amorphous Si3N4, reaction Si-N + HCl → Si-Cl + H-N of one molecule with one Si-N bond, at one 1.77 Å bond picked for a low transition state, with the attacked Si bonded to 4 N, and the leaving N to 3 Si at angles of 108° and 123° to the bond by PBE0-D3(BJ) on r2SCAN+rVV10 geometries (remark: a learned potential made the glass; the molecule splits at another bond first; the attacked bond doesn't fully break) => theoretical gap of the cell at Γ (in the product) 4.62 eV
InGaZnO4 glass, reaction Ga-O + H2 → Ga-H + H-O of one molecule with one Ga-O bond, Ga–O scission at a site chosen as representative, 2.01 Å bond, target Ga bound to 5 O, leaving-group O shared by 2 Ga and 2 Zn at 89°, 106° and 126° to the cleaved bond by PBE0-D3(BJ) on r2SCAN+rVV10 geometries (remark: a learned potential made the glass; reducing the cations instead may be far more favourable) => theoretical gap of the cell at Γ (at the transition state) 3.22 eV, theoretical gap of the cell at Γ (in the product) 3.40 eV
CaMgSi2O6 glass, reaction Mg-O + H2O → Mg-OH + H-O of one molecule with one Mg-O bond, at one 2.1 Å bond picked for a low transition state, with the attacked Mg bonded to 4 O, and the leaving O to 1 Si, 1 Mg and 2 Ca at angles of 92°, 97° and 110° to the bond by PBE0-D3(BJ) on r2SCAN+rVV10 geometries (remark: a learned potential made the glass) => theoretical gap of the cell at Γ (before the molecule comes) 6.69 eV, theoretical gap of the cell at Γ (with the molecule beside it, before it reacts) 6.71 eV
glassy phosphosilicate network of composition Si32P4O74 with 0.125 P atoms per Si, reaction Si-O + HCl → Si-Cl + H-O of one molecule with one Si-O bond, local geometry of one site selected for a low transition state: Si–O 1.63 Å, Si–O–Si 137°, 4 O nearest neighbours at the attacked Si, 2 Si at the leaving O by r2SCAN+rVV10 (remark: the glass is a bond-switching model) => theoretical gap of the cell at Γ (before the molecule comes) 5.77 eV, theoretical gap of the cell at Γ (with the molecule beside it, before it reacts) 5.77 eV, theoretical gap of the cell at Γ (in the product) 5.65 eV
Al3O3N glass, reaction Al-O + H2O → Al-OH + H-O of one molecule with one Al-O bond, at one 1.77 Å bond picked for a low product, with the attacked Al bonded to 3 O and 1 N, and the leaving O to 3 Al at angles of 92° and 134° to the bond by PBE0-D3(BJ) on r2SCAN+rVV10 geometries (remark: a learned potential made the glass; the molecule splits at another bond first) => theoretical gap of the cell at Γ (in the product) 5.53 eV
HfO2 glass, reaction Hf-O + NH3 → Hf-NH2 + H-O of one molecule with one Hf-O bond, single typical site: bond length 2.25 Å, Hf under attack with 6 O neighbors, departing O with 3 Hf neighbors and angles to the bond of 106° and 140° by PBE0-D3(BJ) on r2SCAN+rVV10 geometries (remark: a learned potential made the glass; the attacked bond doesn't fully break) => theoretical gap of the cell at Γ (at the transition state) 6.08 eV, theoretical gap of the cell at Γ (in the product) 5.89 eV
amorphous hydrogenated silicon carbonitride (a-SiCN:H) containing 21 at.% hydrogen (Si46N32C26H28 model), reaction Si-C + HF → Si-F + H-C of one molecule with one Si-C bond, single site chosen for low TS energy, bond length: 2.03 Å, attacked Si coordination: 2 N + 2 C, leaving C coordination: 4 Si, angles to the bond at that C: 112°, 121°, 131° by PBE0-D3(BJ) on r2SCAN+rVV10 geometries (remark: the glass is a bond-switching model; this glass's gap and easiest reactions may be those of defects) => theoretical gap of the cell at Γ (before the molecule comes) 4.65 eV, theoretical gap of the cell at Γ (with the molecule beside it, before it reacts) 4.59 eV, theoretical gap of the cell at Γ (at the transition state) 4.64 eV, theoretical gap of the cell at Γ (in the product) 4.88 eV
amorphous hydrogenated silicon carbonitride (a-SiCN:H) containing 39 at.% hydrogen (Si36N22C28H54 model), reaction Si-CH3 + H2O → Si-OH + CH4 of one molecule with one Si-CH3 bond, one representative bond, d(Si–C) = 1.87 Å, attacked Si bound to 1 H + 3 C, leaving C to 3 H + 1 Si, angles to the bond at C = 105°, 113°, 114° by PBE0-D3(BJ) on r2SCAN+rVV10 geometries (remark: the glass is a bond-switching model) => theoretical gap of the cell at Γ (before the molecule comes) 5.46 eV, theoretical gap of the cell at Γ (with the molecule beside it, before it reacts) 5.50 eV, theoretical gap of the cell at Γ (at the transition state) 5.40 eV, theoretical gap of the cell at Γ (in the product) 5.49 eV
OSG (SiCOH) with two methyl groups per three Si atoms (modeled as Si27C18O45H54), reaction Si-CH3 + HCl → Si-Cl + CH4 of one molecule with one Si-CH3 bond, one site picked for a low-lying TS, d(Si–C) = 1.83 Å, attacked Si bound to 3 O + 1 C, leaving C to 3 H + 1 Si, ∠Si–C–X = 111°, 111°, 111° by PBE0-D3(BJ) on r2SCAN+rVV10 geometries (remark: the glass is a bond-switching model) => theoretical gap of the cell at Γ (before the molecule comes) 7.88 eV, theoretical gap of the cell at Γ (with the molecule beside it, before it reacts) 7.92 eV, theoretical gap of the cell at Γ (at the transition state) 6.71 eV, theoretical gap of the cell at Γ (in the product) 7.99 eV
SiO2 glass, reaction Si-O + CH3OH → Si-OCH3 + H-O of one molecule with one Si-O bond, for one representative 1.61 Å Si–O bond, attacked Si coordinated by 4 O, leaving O by 2 Si, Si–O–Si angle 158° by PBE0-D3(BJ) on r2SCAN+rVV10 geometries (remark: a learned potential made the glass) => theoretical gap of the cell at Γ (before the molecule comes) 8.24 eV, theoretical gap of the cell at Γ (with the molecule beside it, before it reacts) 6.57 eV, theoretical gap of the cell at Γ (at the transition state) 7.35 eV, theoretical gap of the cell at Γ (in the product) 7.83 eV
HfSiO4 glass, reaction Hf-O + H2O → Hf-OH + H-O of one molecule with one Hf-O bond, single representative site, r(Hf–O) = 2.24 Å, 6 O on the attacked Hf, 1 Si + 2 Hf on the leaving O, angles to the bond 104°/127° by PBE0-D3(BJ) on r2SCAN+rVV10 geometries (remark: a learned potential made the glass) => theoretical gap of the cell at Γ (before the molecule comes) 6.71 eV, theoretical gap of the cell at Γ (with the molecule beside it, before it reacts) 6.75 eV
B-doped silica glass with B/Si = 4/15 (simulated as Si30B8O72), reaction Si-O + HF → Si-F + H-O of one molecule with one Si-O bond, for one representative 1.61 Å Si–O bond, attacked Si coordinated by 4 O, leaving O by 2 Si, Si–O–Si angle 148° by PBE0-D3(BJ) on r2SCAN+rVV10 geometries (remark: the glass is a bond-switching model) => theoretical gap of the cell at Γ (before the molecule comes) 8.24 eV, theoretical gap of the cell at Γ (with the molecule beside it, before it reacts) 8.26 eV, theoretical gap of the cell at Γ (at the transition state) 8.20 eV, theoretical gap of the cell at Γ (in the product) 8.22 eV
a-SiC:H (42 at.% H, Si40C44H60), reaction Si-H + H2 → Si-H + H2 of one molecule with one Si-H bond, one bond (1.48 Å) selected as representative, nearest neighbors of the attacked Si: H 1.48 Å, C 1.84 Å, C 1.88 Å, C 1.95 Å, leaving H bonded to 1 Si by PBE0-D3(BJ) on r2SCAN+rVV10 geometries (remark: the glass is a bond-switching model) => theoretical gap of the cell at Γ (before the molecule comes) 4.57 eV, theoretical gap of the cell at Γ (with the molecule beside it, before it reacts) 4.55 eV, theoretical gap of the cell at Γ (at the transition state) 4.38 eV, theoretical gap of the cell at Γ (in the product) 4.57 eV
amorphous SiBCN with 8% H (modelled as Si28B24N54C8H10), reaction Si-C + H2O → Si-OH + H-C of one molecule with one Si-C bond, at one 1.93 Å bond picked for a low transition state, with the attacked Si bonded to 3 N and 1 C, and the leaving C to 2 B and 2 Si at angles of 95°, 112° and 129° to the bond by r2SCAN+rVV10 (remark: the glass is a bond-switching model; this glass's gap and easiest reactions may be those of defects) => theoretical gap of the cell at Γ (before the molecule comes) 2.74 eV, theoretical gap of the cell at Γ (with the molecule beside it, before it reacts) 2.71 eV, theoretical gap of the cell at Γ (in the product) 2.73 eV
Si32C16O48H32 model of organosilicate glass (SiCOH) in which one bridge in four is CH2, reaction Si-C + NH3 → Si-NH2 + H-C of one molecule with one Si-C bond, for one 1.84 Å Si–C bond selected for low product energy, attacked Si coordinated by 3 O and 1 C, leaving C by 2 H and 2 Si, at 106°, 111° and 117° to the breaking bond by PBE0-D3(BJ) on r2SCAN+rVV10 geometries (remark: the glass is a bond-switching model) => theoretical gap of the cell at Γ (before the molecule comes) 7.13 eV, theoretical gap of the cell at Γ (with the molecule beside it, before it reacts) 6.85 eV, theoretical gap of the cell at Γ (at the transition state) 4.90 eV, theoretical gap of the cell at Γ (in the product) 6.94 eV
borophosphosilicate glass with three B and two P to 14 Si (modelled as Si28B6P4O75), reaction B-O + NH3 → B-NH2 + H-O of one molecule with one B-O bond, at one 1.36 Å bond picked as typical, with the attacked B bonded to 3 O, and the leaving O to 1 B and 1 Si at an angle of 127° to the bond by PBE0-D3(BJ) on r2SCAN+rVV10 geometries (remark: the glass is a bond-switching model) => theoretical gap of the cell at Γ (before the molecule comes) 7.73 eV, theoretical gap of the cell at Γ (with the molecule beside it, before it reacts) 7.75 eV, theoretical gap of the cell at Γ (at the transition state) 7.30 eV, theoretical gap of the cell at Γ (in the product) 7.41 eV